| Compound | Symmetry | Case | Method | Remark | Result |
|---|---|---|---|---|---|
| clean (2 × 1) Si(001) surface | - | band of the As-H stretch of AsH2 bonded to Si (the lower in wavenumber of 2 such; one mode per cell) at the reacting site after the step AsH3(g) → AsH2* + H* (at neighbouring atoms of two dimers in one row (bare Si and bare Ge)), 2.4 nm² surface cell | DFT-PBEsol | the product may have lower forms | harmonic wavenumber 2026 cm⁻¹ |
| (0001) face of beta-Si3N4 carrying 6.0 NH2 sites and 6.0 NH sites per nm² | - | band of the symmetric C-H stretch of CH3 bonded to N (mixed with the C-H stretch of CH2 bonded to C and N; one mode per cell) at the reacting site after the step N-H* + Hf(NEtMe)4 → N-Hf(NEtMe)3* + HNEtMe, 1.5 nm² surface cell | r²SCAN+rVV10 | such values missed their lab check in r2SCAN+rVV10; the product may have lower forms | harmonic wavenumber 2920 cm⁻¹; ν_anh (Morse estimate) 2780 cm⁻¹; harmonic frequency ω of the deuterated analog (D for H) 2098 cm⁻¹ |
| OH-terminated amorphous SiO2 (4.1 OH nm⁻²) | - | band of the Si-O stretch of OH bonded to Mo and Si (mixed with the motion of the slab's own bonds; one mode per cell) at the reacting site before the step O-H* + O-MoCl4* → (O)2MoCl3* + HCl (earlier: MoCl5 binds at O-H and loses Cl as HCl), 1.5 nm² surface cell | r²SCAN+rVV10 | such values missed their lab check in r2SCAN+rVV10; one small patch, and a learned potential made the glass; less sure, as it couples to atoms that were held | harmonic wavenumber 833 cm⁻¹ |
| AlN(10-10) with 1 ML NH2 atop surface Al and 1 ML H atop surface N (one per site) | - | band of the scissor of NH2 bonded to Al (one mode per cell) at the reacting site after the step N-H* + SiMe3(NMe2) → N-SiMe3* + HNMe2, 0.9 nm² surface cell | DFT-PBEsol | the product may have lower forms | harmonic wavenumber 1507 cm⁻¹ |
| clean (-111) surface of HfO2 in the monoclinic phase | - | band of the skeletal bend at N bonded to two C and two Hf (mixed with the antisymmetric Hf-N stretch of N bonded to two C and two Hf; skeletal bend at Hf bonded to N and six O; the lower in wavenumber of 2 such; one mode per cell) at the reacting site after the step SiMe3(NMe2) → SiMe3* + NMe2*, 1.3 nm² surface cell | r²SCAN+rVV10 | such values missed their lab check in r2SCAN+rVV10; the product may have lower forms; less sure, as it couples to atoms that were held | harmonic wavenumber 382 cm⁻¹; harmonic frequency ω of the deuterated analog (D for H) 347 cm⁻¹ |
| diamond-cubic Ge | Fd-3m | Si on Ge's site next to interstitial H, at the measured lattice, charge -1, C3v symmetry, local vibrational mode: the highest of 3, mainly a stretch of Si-H | hybrid DFT (HSE06) | the cell may be too small; rough, as the stretch pulls hard on its neighbours | harmonic mode frequency ω (64-site supercell, Brillouin zone sampled at one point) 1669 cm⁻¹ |
| hydroxylated α-Al2O3(0001) surface with 15.3 bridging OH groups per nm² | - | band of the antisymmetric Si-C stretch of CH3 bonded to Si (mixed with the rock of CH3 bonded to Si; 2 modes per cell) at the reacting site after the step O-H* + SiMe3Cl → O-SiMe3* + HCl, 1.4 nm² surface cell | rev-vdW-DF2 | such values missed their lab check in r2SCAN+rVV10; the product may have lower forms | intensity-weighted average harmonic wavenumber 652 cm⁻¹ |